Calculated properties

PW6B95-D3(BJ) on a saddle from the learned potential OrbMol-v2 gives the protolytic elimination of HBr from TiBr4 + N2H4 to form Ti(NH2NH)Br3 in the gas phase (remark: not checked against measurements; DFT didn't confirm this saddle) a relative electronic energy of the singlet TS for step 1 of 2 (separated reactants taken as zero) of -0.1 kJ mol⁻¹.
PBE0-D3(BJ) on a saddle from the learned potential OrbMol-v2 gives the gas-phase protolysis Ir(C2H4)2Cp + HCl → Ir(C2H4)2Cl + CpH (remark: not checked against measurements; DFT didn't confirm this saddle) a singlet transition-state energy without ZPE relative to the free reactants of 90.6 kJ mol⁻¹.
PBE0-D3(BJ) on a saddle from the learned potential OrbMol-v2 gives the gas-phase ligand exchange CoCp(CO)2 + AlH3 → CoH(CO)2 + AlH2Cp (remark: not checked against measurements; DFT didn't confirm this saddle) a relative electronic energy of the singlet TS for step 1 of 2 (separated reactants taken as zero) of 12.2 kJ mol⁻¹.
PBE0-D3(BJ) on a saddle from the learned potential OrbMol-v2 predicts that the gas-phase oxygen transfer RhCp + N2O → RhOCp + N2 (remark: not checked against measurements; DFT didn't confirm this saddle) has a singlet transition-state energy without ZPE relative to the free reactants of -13.2 kJ mol⁻¹.
PW6B95-D3(BJ) on a saddle from the learned potential OrbMol-v2 gives the gas-phase ligand exchange IrCp(CO)2 + AlCl3 → IrCl(CO)2 + AlCpCl2 (remark: not checked against measurements; DFT didn't confirm this saddle) a relative electronic energy of the singlet TS for step 1 of 2 (separated reactants taken as zero) of 32.8 kJ mol⁻¹.
PW6B95-D3(BJ) on a saddle from the learned potential OrbMol-v2 gives the abstraction Ta(CH3)3Cl2(g) + H(g) → Ta(CH3)3Cl(g) + HCl(g) (remark: not checked against measurements; DFT didn't confirm this saddle; strong spin-orbit coupling is left out) an electronic energy of the doublet transition state relative to the separated reactants of -10.5 kJ mol⁻¹.
r2SCAN-D4 on a saddle from the learned potential OrbMol-v2 gives the oxidative addition reaction Pt(PF3)3 + SiH4 → PtH(SiH3)(PF3)3 in the gas phase (remark: not checked against measurements; DFT didn't confirm this saddle) a relative electronic energy of the singlet TS for step 2 of 2 (separated reactants taken as zero) of -29.7 kJ mol⁻¹.
r2SCAN-D4 on a saddle from the learned potential OrbMol-v2 gives the gas-phase ligand exchange IrF6 + BH3 → IrHF5 + BH2F (remark: not checked against measurements; DFT didn't confirm this saddle; strong spin-orbit coupling is left out) a transition-state electronic energy relative to the separated reactants (quartet path, step 1 of 2) of 28.9 kJ/mol.
ωB97M-V on a saddle from the learned potential OrbMol-v2 gives the homogeneous gas reaction in which RhH(CO)4 and Al(CH3)3 swap ligands to yield Rh(CH3)(CO)4 and AlH(CH3)2 (remark: not checked against measurements; DFT didn't confirm this saddle) a singlet transition-state energy without ZPE relative to the free reactants of 165.9 kJ mol⁻¹.
PW6B95-D3(BJ) on a saddle from the learned potential OrbMol-v2 gives the gas-phase reaction Si(OCH3)3(CH2CH2CH3) + SiH(NH2)3 → SiH(OCH3)2(CH2CH2CH3) + Si(NH2)3(OCH3) (second reactant: a molecular model of a hydride on nitride; surface modeled: silicon nitride) (remark: not checked against measurements; DFT didn't confirm this saddle) a singlet transition-state energy without ZPE relative to the free reactants of 60.0 kJ mol⁻¹.
ωB97M-V on a saddle from the learned potential OrbMol-v2 predicts that the abstraction Al(CH3)3(g) + Cl(g) → Al(CH2)(CH3)2(g) + HCl(g) (remark: not checked against measurements; DFT didn't confirm this saddle) has an electronic energy of the doublet transition state relative to the separated reactants of -30.1 kJ mol⁻¹.
PW6B95-D3(BJ) on a saddle from the learned potential OrbMol-v2 predicts that the oxidative addition reaction MoBr4 + SiH4 → MoH(SiH3)Br4 in the gas phase (remark: not checked against measurements; DFT didn't confirm this saddle) has a singlet transition-state energy without ZPE relative to the free reactants of 86.5 kJ mol⁻¹.